rhombohedral ordered MnFe2Ge0.5Si0.5(0001) in R-3m, #166; DFT-r2SCAN; surface energy per unit area 1.94 J/m²
rhombohedral CaHfN2(10-14) in R-3m, #166; DFT-r2SCAN; surface energy per unit area 1.12 J/m²
Cs5P2I2 in Cmce, (001) surface; r2SCAN+rVV10; surface energy per unit area 0.23 J/m²
orthorhombic Sr3Ag2Ga9(011) in Immm, #71; DFT-r2SCAN; surface energy per unit area 0.79 J/m²
monoclinic BiTeSe4(011) in P2/m, #10; r2SCAN+D3; surface energy per unit area 0.25 J/m²
rhombohedral Cs4CaI6(10-10) in R-3c, #167; r2SCAN+rVV10; surface energy per unit area 0.24 J/m²
cubic Ho3CBi(310) in Pm-3m, #221; r2SCAN+rVV10; surface energy per unit area 1.22 J/m²
beta'-Mo9O26(001); DFT-r2SCAN; surface energy per unit area 0.87 J/m²
ZrTi2Ga5 in I4/mmm, (112) surface; DFT-r2SCAN; surface energy per unit area 1.60 J/m²
HfRh3B in Pm-3m, (310) surface; DFT-r2SCAN; surface energy per unit area 2.33 J/m²
Cs3P2 in C2/c, (110) surface; r2SCAN+rVV10; surface energy per unit area 0.29 J/m²
Ta3MoCo2 in Fmm2, (131) surface, no spin; DFT-r2SCAN; surface energy per unit area 2.85 J/m²